Computed values

Within LDA, GeSi2 in I4_1/amd (+2.4% biaxial strain in the (001) plane, other dimensions held) is found to have an energy relative to the unstrained cell of 14.52 meV/atom and a mean in-plane stress, positive in tension of 4.514 GPa.
Within HSE06, ordered W0.5Mo0.5Rh in P4/mmm is found to have a density of states within about 0.2 eV of the Fermi level of 0.349 states/eV per atom and a mean Fermi velocity of 9.775 10⁵ m/s.